{"formula": "AlPSe", "sg": "#11", "xc": "r2SCAN+rVV10", "m_e* [m₀]": 0.32}
{"formula": "C5H6N2O2S", "sg": "#2", "xc": "r2SCAN+rVV10", "stiffness coefficient c11 [GPa]": 18.8, "stiffness coefficient c12 [GPa]": 11.2, "stiffness coefficient c13 [GPa]": 14.6, "stiffness coefficient c22 [GPa]": 19.3, "stiffness coefficient c23 [GPa]": 8.2, "stiffness coefficient c33 [GPa]": 37.5}